DFT results

Compound & Space group & Functional & Js [T] & Spin polarization at the Fermi level [%] \\
\hline
Y₄ZnGa₃ & #44 & r²SCAN & 0.059 & 33 \\